{"formula": "antipolar o-ZrO2 (Pbca) with 6.25% La cation substitution compensated by 1.56% vacancies on the O sublattice", "case": "clamped to the polar phase's (001) plane at +1% biaxial strain, in its own lowest orientation, one quasi-random Zr30La2O63 cell", "xc": "r2SCAN+rVV10", "Q_Bader(La), mean [e]": 2.14, "Q_Bader(Zr), mean [e]": 2.68, "Q_Bader(O), mean [e]": -1.35}
{"formula": "In-Ga-Zn oxide (amorphous, 3:2:1 metal atomic ratio)", "case": "Zn atom (bonded to 5 O at 1.91 to 2.22 Å), defect-free, quenched sample 5", "xc": "DFT (r2SCAN)", "remark": "such values missed their lab check; a learned potential made the glass", "C_Q(⁶⁷Zn) [MHz]": -14.0, "η (EFG)": 0.82}
{"formula": "monolayer SnS2 on a polar monolayer of α-In2Se3-type Ga2Se3", "case": "1×1 on 1×1 cells, the polar layer strained to fit", "xc": "r2SCAN+rVV10", "remark": "not checked against measurements", "magnitude of the electrostatic potential difference between the vacua on either side of a lone α-In2Se3-type Ga2Se3 layer on this lattice [V]": 1.361}
{"formula": "cassiterite (tin dioxide)", "case": "chromium on the tin site, charge 0, spin 1, about D2h symmetry, nucleus: Sn with 6 O at 2.06 to 2.08 Å, 3.69 Å from the atom with the most spin, mean of 4 alike", "xc": "r2SCAN on HSE06 geometries", "remark": "the isotropic part lacks core polarization", "isotropic component of the tin-119 hyperfine tensor [MHz]": -36.2, "¹¹⁹Sn dipolar hyperfine coupling T (A∥ = a_iso + 2T) [MHz]": -1.28}
{"formula": "m-hafnium oxide", "case": "defect pair of hydrogen at an interstitial site and indium on the hafnium site, net spin 1 μB at charge -1 and 0 μB at charge -2, in a metastable form at charge -1", "xc": "DFT (r2SCAN)", "remark": "one charge is never the lowest (negative U); the pair isn't bound at some charges; such energies were too low in their lab check", "vertical transition energy for radiative electron capture, initial charge state -1 [eV]": 0.33, "vertical absorption energy for exciting an electron from the defect at charge -2 to the conduction band [eV]": 3.91}
{"formula": "c-indium oxide", "case": "selenium on the oxygen site, net spin 1 μB at charge +3 and 0 μB at charge +2, in a metastable form at charge +3", "xc": "HISS", "remark": "it has rearranged away from the named sites; one charge is never the lowest (negative U); the host itself traps this carrier about as well; this method missed its lab check", "triple donor level (3+/2+) above Ev [eV]": 0.35, "triple donor level (3+/2+) below Ec [eV]": 3.20}
{"formula": "RhAl", "sg": "Pm-3m", "case": "Sn migration by the vacancy mechanism, on Al's site, paired with a vacancy of Al, rich limits set by the pure elements or spontaneous vacancies, ignoring other compounds", "xc": "RPBE on r2SCAN geometries", "remark": "the same calculation in r2SCAN missed its lab check; diffusion in real samples may be far faster", "Q with thermal equilibrium vacancies (Rh-rich limit) [eV]": 1.61, "Q with thermal equilibrium vacancies (Al-rich limit) [eV]": 3.20}
{"formula": "α-cristobalite SiO2(101) with 4.9 single silanols per nm²", "case": "C atom (in C3H11AlNO3; bonded to 3 H and N; one of 3 alike) of the adsorbed product of the step O-AlH2(NMe3)* + O3 → O-AlH(NMe3)(OOOH)* (earlier: AlH3(NMe3) binds at O-H and loses H as H2), coverage 0.61 per nm²", "xc": "r2SCAN+rVV10", "remark": "the product may have lower forms", "d(C–H) [Å]": 1.09, "d(C–N) [Å]": 1.48, "height h above the top non-H atom of the adsorbate-free slab [Å]": 1.9}
{"formula": "gaseous Si(NH2)3", "case": "name: triamidosilicon", "xc": "G0W0@ωB97X-D3(BJ)//ωB97X-D3(BJ)", "remark": "not checked against measurements", "binding energy of occupied level 7, counted from the highest, with levels of like energy grouped [eV]": 16.4, "binding energy of occupied level 8, counted from the highest, with levels of like energy grouped [eV]": 16.7, "binding energy of occupied level 9, counted from the highest, with levels of like energy grouped [eV]": 17.5, "binding energy of occupied level 10, counted from the highest, with levels of like energy grouped [eV]": 26.3, "binding energy of occupied level 11, counted from the highest, with levels of like energy grouped [eV]": 27.0}
{"formula": "rutile titanium dioxide", "case": "cobalt on the titanium site, net spin 1 μB at charge 0 and 2 μB at charge -1, in a metastable form at charge -1", "xc": "HISS", "remark": "the same atoms are lower as another defect; a lower electronic state was found; depends on the cell's size; such barriers missed their lab check, and real ones can be far lower", "Marcus barrier for electron capture in charge state 0 [eV]": 0.97}
{"formula": "rearranged form of fluorinated β-Ga2O3(010), with terminal F and bridging F", "case": "recoil ejection of GaF from the surface, kick along the outward normal to the group GaF as a whole with ligands that it shared with its neighbours, which has 2 Ga-O, 3 Ga-F and 1 F-Ga bonds to the surface and whose Ga lies 1.57 Å below the highest atom, 1.37 nm² cell at 0 K, one trajectory after a recoil of 14.49 eV, the departing fragment being the kicked atoms with any ligands that hung on them, less any that have broken away", "xc": "r2SCAN molecular dynamics", "E⊥ of the departing fragment at 9.47 fs [eV]": 12.55, "E⊥ of the departing fragment at 20.1 fs [eV]": 9.69, "E⊥ of the departing fragment at 32.06 fs [eV]": 7.56, "E⊥ of the departing fragment at 44.54 fs [eV]": 5.50, "E⊥ of the departing fragment at 62.05 fs [eV]": 2.83, "E⊥ of the departing fragment at 83.26 fs [eV]": 1.90}
{"formula": "the reaction Pt(cyclo[CCHCHCHCH])(CH3)3* → Pt(CH3)3* + cyclo[CCHCHCHCH]* on Pt(111)", "xc": "r2SCAN+rVV10//rev-vdW-DF2", "remark": "this method puts whole depositions too far uphill; an adsorbate's ring lies on the surface, and has nearly left its metal; a pose with a barely broken bond is lower", "ΔE_rxn (species adsorbed separately) [eV]": -0.11}